gaseous SbMe2(NiPr2), name: (diisopropylamido)dimethylantimony / G0W0@ωB97X-D3(BJ)//ωB97X-D3(BJ) (remark: not checked against measurements) / binding energy of occupied level 2 counted down from the HOMO, degenerate levels counted once 8.5 eV / binding energy of occupied level 3 counted down from the HOMO, degenerate levels counted once 10.7 eV / binding energy of occupied level 4 counted down from the HOMO, degenerate levels counted once 11.7 eV / binding energy of occupied level 5 counted down from the HOMO, degenerate levels counted once 12.0 eV / binding energy of occupied level 6 counted down from the HOMO, degenerate levels counted once 12.6 eV / binding energy of occupied level 7 counted down from the HOMO, degenerate levels counted once 13.6 eV
gaseous AlMe2(NC4H8), name: dimethyl(pyrrolidino)aluminium / G0W0@ωB97X-D3(BJ)//ωB97X-D3(BJ) (remark: not checked against measurements) / binding energy of occupied level 2 counted down from the HOMO, degenerate levels counted once 10.1 eV / binding energy of occupied level 3 counted down from the HOMO, degenerate levels counted once 11.0 eV / binding energy of occupied level 4 counted down from the HOMO, degenerate levels counted once 11.6 eV / binding energy of occupied level 5 counted down from the HOMO, degenerate levels counted once 12.0 eV / binding energy of occupied level 6 counted down from the HOMO, degenerate levels counted once 12.9 eV / binding energy of occupied level 7 counted down from the HOMO, degenerate levels counted once 12.9 eV
gaseous AlMe2(OCH2CF3), name: dimethyl(2,2,2-trifluoroethoxo)aluminium / G0W0@ωB97X-D3(BJ)//ωB97X-D3(BJ) (remark: not checked against measurements) / binding energy of occupied level 2 counted down from the HOMO, degenerate levels counted once 11.4 eV / binding energy of occupied level 3 counted down from the HOMO, degenerate levels counted once 11.5 eV / binding energy of occupied level 4 counted down from the HOMO, degenerate levels counted once 12.7 eV / binding energy of occupied level 5 counted down from the HOMO, degenerate levels counted once 14.0 eV / binding energy of occupied level 6 counted down from the HOMO, degenerate levels counted once 14.2 eV / binding energy of occupied level 7 counted down from the HOMO, degenerate levels counted once 14.7 eV
gaseous AlMe3, name: trimethylaluminium (TMA) / G0W0@ωB97X-D3(BJ)//ωB97X-D3(BJ) (remark: not checked against measurements) / binding energy of occupied level 2 counted down from the HOMO, degenerate levels counted once 13.3 eV / binding energy of occupied level 3 counted down from the HOMO, degenerate levels counted once 13.5 eV / binding energy of occupied level 4 counted down from the HOMO, degenerate levels counted once 13.9 eV / binding energy of occupied level 5 counted down from the HOMO, degenerate levels counted once 21.8 eV